DFT results

Formula, Space group, Case, Method, WF [eV]
ScZrPSe, R3m, "(11-20) surface, 7.3 Å film", DFT (r2SCAN), 3.50